DFT results

With r2SCANh, we obtain for Ca2ScIn3O8 (Cm) a mean atomic volume of 12.4 Å³ per atom.